Simulation summary

Formula, Case, Theory, Remark, Change in energy once the other metal atoms can change sites [eV]
α-AlF3(01-12) at its fivefold site, "vacancy left by removing a top Al atom (originally bonded to 5 F) and 3 F, 1.92 nm² cell", rev-vdW-DF2//r2SCAN+rVV10, not checked against measurements, -0.35
GaF₃(011̄2) (5-fold-coordinated site), "vacancy left by removing a top Ga atom (originally bonded to 5 F) and 3 F, 2.01 nm^2 surface supercell", RPBE//r2SCAN+rVV10, not checked against measurements, -0.38
MgF₂ (110) surface, "vacancy left by removing a top Mg atom (originally bonded to 5 F) and 2 F, 1.58 nm^2 surface supercell", HSE06-D3(BJ)//r2SCAN+rVV10, not checked against measurements, -0.99
amorphous AlOF (a-AlOF), "vacancy left by removing a top Al atom (originally bonded to 4 F and 2 O) and 3 F, 1.39 nm² cell of a rebuilt version of the surface", r2SCAN+rVV10, not checked against measurements; one site of one small amorphous model, -0.66
CuI (110) surface, "vacancy left by removing a top Cu atom (originally bonded to 3 I) and 1 I, 1.52 nm^2 surface supercell", rev-vdW-DF2//r2SCAN+rVV10, not checked against measurements; includes a rearrangement of the surface; the vacancy's form may be peculiar to r2SCAN+rVV10, -0.82
InF₃ (011̄2) surface, "vacancy left by removing a top In atom (originally bonded to 6 F) and 3 F, 1.17 nm^2 surface supercell", HSE06-D3(BJ)//r2SCAN+rVV10, not checked against measurements, -0.37
ZnF₂ (110) surface, "vacancy left by removing a top Zn atom (originally bonded to 5 F) and 2 F, 1.65 nm^2 surface supercell", r2SCAN+rVV10, not checked against measurements, -0.69